Calculated properties

When hexagonal LaFeCo₃B [P6/mmm] is calculated with DFT-r2SCAN, the formation energy is -0.13 eV per atom.